With r2SCAN+rVV10//rev-vdW-DF2, we obtain for the reaction Rh(C2H4)2(acac)* → Rh(CH3C(O)CHC(CH2)O)(C2H4)2* + H* on Rh(111) precovered with 15.9 Zn per nm² (1.57 nm² cell, acac: acetylacetonate) (remark: the same calculation in rev-vdW-DF2 missed its lab check on clean surfaces' barriers; the slab's lower magnetic state isn't used; it binds differently on the clean surface) a coverage-induced shift of the transition-state energy from its clean-surface value, both relative to the gas phase of 3.04 eV.

Calculations on the reaction Ru(PhEt)(chd)* → Ru(chd)* + PhEt* on Ru(10-15) precovered with 1.2 PhEt per nm² (1.69 nm² cell, PhEt: ethylbenzene, chd: 1,3-cyclohexadiene) with rev-vdW-DF2 (remark: this method missed its lab check on clean surfaces' barriers; the saddle has no imaginary mode on a rigid slab; the clean surface's value is doubtful) yield a coverage-induced shift of the transition-state energy from its clean-surface value, both relative to the gas phase of 0.63 eV.